Calculated properties

With PBEsol, we obtain for a (11$\bar{2}$0)-oriented PbMgSe$_2$ surface in #166 (film thickness 4.1 Å) a calculated smallest direct gap of 2.466 eV.
Calculations on Bi4Sb2Te9 in C2/m with PET-OMAD-S+D3(BJ) (machine-learned potential) yield a lowest ω$_{opt}$(Γ) (< 0 if imaginary) of 33.00 cm⁻¹.
With WC, we obtain for a sheet of Bi$_2$SbAsSe$_3$Te$_3$ (remark: doubtful) an ionization potential of 5.46 eV.
Calculations on a neutral native titanium interstitial in TiP$_2$S$_6$ in #43 (periodic cell with 36 atoms) with rSCAN (remark: doubtful: the moment doesn't fit the electron count, so bands are partly filled on this k-mesh) yield a net spin magnetisation per cell of 2.676 μ_B and a largest local magnetic moment (spin contribution) of 1.199 μ_B.
Calculations on a (010)-oriented baddeleyite-type titania surface in #14 (film thickness 9.7 Å) with PBEsol yield an electron affinity of 2.18 eV. Experiment gives TiO2 (phase not stated) an electron affinity of 3.9 eV.
Calculations on Ta substituting for Zr in HfZrTiN3 in P3m1 (1 in 4) with PET-OMat-S (machine-learned potential) yield a ΔE$_{sub}$ of 1.64 eV.
Calculations on W substituting for Mo in A15 Mo3Si in Pm-3n (16.7% W) with PBE yield a near-Fermi-level density of states (DOS, window half-width ≈ 0.4 eV) of 0.472 states/eV per atom.
Calculations on TiWC2 in R-3m with LDA yield a length of lattice vector a of 3.024 angstrom, a lattice parameter c of 14.89 angstrom, a density ρ of 10.81 g/cc, an average distance from each atom to its closest neighbor of 2.138 angstrom and a shortest interatomic contact of 2.134 angstrom.